Simulation summary

Y4SbAsS3 (P-6m2); PBE; energy of mixing ΔE_mix (reference states: Y₄As₂S₃ and Y₄Sb₂S₃, both in space group P6̄m2): 18.23 meV atom⁻¹